First-principles data

Crystal	Symmetry	System	Theory	Remark	Result
ScSmP2	R-3m, no. 166	-	DFT (r2SCAN)	-	density of states within about 0.2 eV of the Fermi level 0.745 states/eV per atom; mean Fermi velocity 1.661 10⁵ m/s; spin polarisation near the Fermi level 81.85 %; largest spin moment on one atom 5.055 μB
AlTlIr4Mn2	P4/mmm, no. 123	-	TASK	not the ground state	density of states within about 0.2 eV of the Fermi level 0.600 states/eV per atom; spin polarisation near the Fermi level 51.64 %; largest spin moment on one atom 4.203 μB
ZrRe3S4Te4	R3m, no. 160	-	DFT (r2SCAN)	-	density 7.626 g/cm³; mean distance to the nearest neighbour 2.504 Å; lattice constant a 7.042 Å; lattice constant c 19.60 Å; mean distance from the Zr site to its 6 nearest neighbours 2.729 Å
K2MgSiTeSe3	Cm, no. 8	-	DFT (r2SCAN)	-	formation energy -1.12 eV/atom
RuTiSrBaO6	F-43m, no. 216	+3% uniaxial strain along [111]	DFT (PBEsol)	-	net magnetic moment 0.20 μB/atom
Sn3Cu2AuPd6	Pmmm, no. 47	-0.75% biaxial strain in the (010) plane	optB88-vdW	-	calculated band gap 0.00 eV
HfSmSi	I4/mmm, no. 139	-	DFT (PBEsol)	-	volume 22.7 Å³/atom
Sn2S3Se	-	sheet	DFT-LDA	-	electron affinity 5.53 eV